{"compound": "1L-CF/1L-CdPSe3", "method": "HSE06 with r²SCAN's spin-orbit shift", "calculated band gap of CdPSe3 [eV]": 2.37, "calculated band gap of CF [eV]": 4.91}
{"compound": "hexagonal TaS2(0001) deposited on orthorhombic Ta3I7(001)", "method": "r²SCAN+rVV10", "shortest film–substrate distance [angstrom]": 3.38, "dipole-induced potential shift at the interface [eV]": 0.717}
{"compound": "Pnma IrGe(011) on Fm-3m Pd(111)", "method": "r²SCAN+rVV10", "W_sep [J/m2]": 3.26, "shortest film–substrate distance [angstrom]": 2.30, "ΔΦ (IrGe relative to Pd) [eV]": -0.545}
{"compound": "cubic Si(111)/triclinic Bi4O7(010)", "method": "r²SCAN+rVV10 with HSE06 band edges", "valence band offset ΔE_v (positive if lower in Bi4O7) [eV]": 0.498, "conduction band offset ΔE_c (positive if lower in Bi4O7) [eV]": -0.477}
{"compound": "double-layer CrAgP2Se6", "method": "r²SCAN+rVV10", "normal stiffness [GPa/nm]": 48.0, "interfacial shear stiffness [GPa/nm]": 11.1, "interlayer distance between facing atomic planes [angstrom]": 3.34}
{"compound": "tetragonal HfH2(101) deposited on orthorhombic ZrO2(100)", "method": "r²SCAN+rVV10", "remark": "this method failed a lab check: work of separation", "W_sep [J/m2]": 1.92}
{"compound": "Fm-3m Rb2Te(111) on I-42d CuGaS2(101)", "method": "r²SCAN+rVV10", "W_sep [J/m2]": 0.286, "shortest film–substrate distance [angstrom]": 2.51, "dipole-induced potential shift at the interface [eV]": -1.34}
{"compound": "MgCl2 on MoS2", "method": "r²SCAN+rVV10 with HSE06 band edges", "remark": "this method failed a lab check: barrier for holes", "valence band offset ΔE_v (positive if lower in MgCl2) [eV]": 2.95}
{"compound": "cubic Pt(100) on tetragonal PrSF(001)", "method": "r²SCAN+rVV10 with HSE06 band edges", "remark": "this method failed a lab check: a barrier's change between two metals on one substrate; 4f levels left out", "Φ_Bn [eV]": -0.0213, "Φ_Bp [eV]": 2.10}
{"compound": "orthorhombic NiSi(011) deposited on cubic CoSi2(111)", "method": "r²SCAN+rVV10", "W_sep [J/m2]": 2.94, "shortest film–substrate distance [angstrom]": 2.23, "ΔΦ (NiSi relative to CoSi2) [eV]": -0.443}
{"compound": "Fm-3m LaN(100) on R3c BiAlO3(11-20)", "method": "r²SCAN+rVV10", "W_sep [J/m2]": 1.57, "shortest film–substrate distance [angstrom]": 2.18, "dipole-induced potential shift at the interface [eV]": -1.03}
{"compound": "hexagonal TaB2(0001) deposited on trigonal PtS2(0001)", "method": "r²SCAN+rVV10", "shortest film–substrate distance [angstrom]": 2.43, "dipole-induced potential shift at the interface [eV]": -0.575}
{"compound": "ScCuBaTe3", "space_group": "Cmcm", "method": "DFT-r2SCAN", "formation enthalpy [eV atom⁻¹]": -1.36}
{"compound": "tetragonal AlGaAs2(100) [zincblende (110)]/cubic La2Zr2O7(110), fit 2", "method": "r²SCAN+rVV10 with HSE06 band edges", "valence band offset ΔE_v (positive if lower in La2Zr2O7) [eV]": 3.34, "conduction band offset ΔE_c (positive if lower in La2Zr2O7) [eV]": -0.455}
{"compound": "CaAuGa", "space_group": "Pnma", "system": "(201) surface", "method": "DFT-r2SCAN", "workfunction [eV]": 3.31}
{"compound": "1L-PtSTe/1L-BiBrTe", "method": "r²SCAN+rVV10", "adhesion energy [meV Å⁻²]": 13.0, "interlayer distance d [angstrom]": 3.81, "interface dipole (ID) [eV]": -0.0427}
{"compound": "cubic MgO(100)/hexagonal InGaO3(11-20)", "method": "r²SCAN+rVV10 with HSE06 band edges", "valence band offset ΔE_v (positive if lower in InGaO3) [eV]": 0.239, "conduction band offset ΔE_c (positive if lower in InGaO3) [eV]": 3.63}
{"compound": "film of In(101) on BeO(11−20)", "method": "r²SCAN+rVV10", "remark": "this method failed a lab check: a work of adhesion's change between two substrates", "W_sep [J/m2]": 0.340, "work of adhesion W_ad (at most 2γ_metal) [J/m2]": 0.343, "contact angle θ [degrees]": 110}
{"compound": "interface of Zn0.6875Mg0.3125S0.1875Se0.8125 with ZnSe0.4375Te0.5625 on a (001) InP substrate", "method": "HSE06 + SOC", "conduction band offset ΔE_c (positive if lower in Zn0.6875Mg0.3125S0.1875Se0.8125) [eV]": 0.222, "valence band offset ΔE_v (positive if lower in ZnSe0.4375Te0.5625) [eV]": -0.814, "calculated band gap of Zn0.6875Mg0.3125S0.1875Se0.8125 [eV]": 2.48, "calculated band gap of ZnSe0.4375Te0.5625 [eV]": 1.89}
{"compound": "Fm-3m YP(100) on R-3m B13C2(0001)", "method": "r²SCAN+rVV10", "W_sep [J/m2]": 2.39, "shortest film–substrate distance [angstrom]": 1.92, "ΔΦ (YP relative to B13C2) [eV]": -1.21}
{"compound": "trigonal SrZn2P2(10-11) deposited on monoclinic GdNbO4(110)", "method": "r²SCAN+rVV10", "W_sep [J/m2]": 0.827, "shortest film–substrate distance [angstrom]": 2.07, "dipole-induced potential shift at the interface [eV]": 1.32}
{"compound": "hexagonal Pm(0001) deposited on tetragonal YVO4(100)", "method": "r²SCAN+rVV10", "remark": "this method failed a lab check: work of separation", "W_sep [J/m2]": 2.01}
{"compound": "Pm-3m TmTl(110) on P-3m1 HfS2(0001)", "method": "r²SCAN+rVV10 with HSE06 band edges", "remark": "this method failed a lab check: a barrier's change between two metals on one substrate; 4f levels left out", "Φ_Bn [eV]": 0.239, "Φ_Bp [eV]": 1.61}
{"compound": "Sc3Mn gate electrode on a-ZrO2", "method": "r²SCAN with HSE06 band edges", "remark": "a learned potential made the glass; doubtful", "Φ_Bp [eV]": 4.33}
{"compound": "rhombohedral NdAlO3(0001)/rhombohedral Al2O3(01-12)", "method": "r²SCAN+rVV10 with HSE06 band edges", "remark": "4f levels left out", "valence band offset ΔE_v (positive if lower in Al2O3) [eV]": -0.850, "conduction band offset ΔE_c (positive if lower in Al2O3) [eV]": -3.37}
{"compound": "monoclinic Bi2Se3O10(100)/monoclinic As2Te3(001)", "method": "r²SCAN+rVV10 with HSE06 band edges", "valence band offset ΔE_v (positive if lower in As2Te3) [eV]": -3.74, "conduction band offset ΔE_c (positive if lower in As2Te3) [eV]": 0.284}
{"compound": "cubic Ag(111) deposited on tetragonal MnF2(101)", "method": "r²SCAN+rVV10", "shortest film–substrate distance [angstrom]": 2.67, "dipole-induced potential shift at the interface [eV]": -0.0243}
{"compound": "InMg2SbO6", "space_group": "R3", "method": "DFT-HSE06", "calculated energy gap [eV]": 4.07}
{"compound": "trigonal SrMg2Sb2(0001) deposited on cubic BaSnO3(100), fit 2", "method": "r²SCAN+rVV10", "W_sep [J/m2]": 1.99, "shortest film–substrate distance [angstrom]": 2.02, "dipole-induced potential shift at the interface [eV]": 0.304}
{"compound": "cubic HoMg(110) deposited on tetragonal AgInTe2(110)", "method": "r²SCAN+rVV10", "shortest film–substrate distance [angstrom]": 2.79, "dipole-induced potential shift at the interface [eV]": -0.568}
{"compound": "ZnO/Mg0.25Zn0.75O on Cd0.0625Zn0.9375O(10−10)", "method": "HSE06 + SOC", "conduction band offset ΔE_c (positive if lower in ZnO) [eV]": 0.319, "calculated band gap of ZnO [eV]": 2.44, "calculated band gap of Mg0.25Zn0.75O [eV]": 2.97}
{"compound": "cubic ZnTe(110) deposited on orthorhombic CaPtO3(110)", "method": "r²SCAN+rVV10", "W_sep [J/m2]": 1.35, "shortest film–substrate distance [angstrom]": 1.88, "dipole-induced potential shift at the interface [eV]": -0.949}